When ordered Si0.5Ge0.125Sn0.375 (#3) is calculated with LDA (remark: without LO-TO splitting), the highest zone-center phonon is 429 cm-1. When HgNa2SiS4 (#121) is calculated with MS2, the volume is 24.1 Å³/atom. We ran HSE06 on ZnMg2PbSe4 (#6) and found that its formation energy is -0.97 eV/atom. We ran GW (G₀W₀@HSE06) on niobium iron antimonide half-Heusler (-3% biaxial strain in (001), no Poisson relaxation) and found that its theoretical smallest direct gap is 0.877 eV. When ZnCaBaCs2Se4 (#8) is calculated with r2SCAN+D3(BJ) (remark: doubtful), the hole mass (harmonic mean over directions) is 1.283 m_e. When GaO (gallium monoxide) (#44) is calculated with r2SCAN, the lattice constant a is 3.082 Å, the lattice constant b is 8.151 Å, the lattice constant c is 4.870 Å, the density is 4.653 g/cm³, the mean distance to the nearest neighbour is 1.891 Å and the shortest distance from O to its first shell of neighbours is 1.891 Å. When InLuC3N6 (#146) is calculated with PBEsol, the longitudinal speed of sound in a polycrystal is 4.671 km/s, the transverse speed of sound in a polycrystal is 2.448 km/s and the elastic Debye temperature is 333.4 K. When GeSi5C5Sn (P3m1) is calculated with r2SCAN (remark: without LO-TO splitting), the highest zone-center phonon is 879 cm-1. When CsSnSb (P3m1) is calculated with TM, the formation energy is -0.37 eV/atom. When cubic potassium tantalate is calculated with HSEsol (remark: without LO-TO splitting), the highest zone-center phonon is 548 cm-1. As measured, it has a highest zone-centre phonon of 838 cm⁻¹ (cubic perovskite, 232 K, infrared reflectance). We ran HISS+SOC on In2GeS (#122) and found that its hole mass (harmonic mean over directions) is 0.225 m_e. We ran r2SCAN on Ni3Fe6SiGe2 (#44) and found that its formation energy is -0.18 eV/atom. When AlAuIn2Sb2P2 (#1) is calculated with r2SCAN+rVV10, the theoretical smallest direct gap is 0.881 eV. When GaLuSe2 (#166) is calculated with WC, the theoretical band gap is 0.54 eV. We ran r2SCAN on Zn2CdTe3 (#156) (at a pressure of 1.5 GPa) and found that its lowest optical phonon at the zone centre (negative if imaginary) is 29.47 cm⁻¹. We ran r2SCAN on Zn3Pt2Y (#44) and found that its density of states within about 0.2 eV of the Fermi level is 0.338 states/eV per atom, its Drude plasma energy (mean over directions) is 4.036 eV and its resistivity times mean free path, ρλ (mean over directions) is 18.47 10⁻¹⁶ Ω m². When NbWGe2Si2 (#8) is calculated with WC, the density of states within about 0.2 eV of the Fermi level is 0.271 states/eV per atom. We ran PBEsol on PtMg3Si3Ge2 (#189) (at the lattice parameters of Mg3PtGa3Ge2) and found that its theoretical band gap is 0.00 eV. We ran LDA on Ir2Ru (#139) and found that its theoretical band gap is 0.00 eV. We ran PBEsol on CuWTi (#107) and found that its lowest optical phonon at the zone centre (negative if imaginary) is 172.0 cm⁻¹. We ran PBEsol on AlIn3PSb3 (#160) (at the lattice parameters of Ga3AlPSb3) and found that its theoretical band gap is 0.00 eV. When TlRhTiMg (#216) is calculated with r2SCAN, the electron effective mass is 1.25 m_e. When ordered Sc0.875Ga0.125N (#123) is calculated with r2SCAN, the volume is 11.2 Å³/atom. When GaAl4P5 (I-4) (-0.8% biaxial strain in the (001) plane) is calculated with BEEF-vdW, the volume is 20.7 Å³/atom.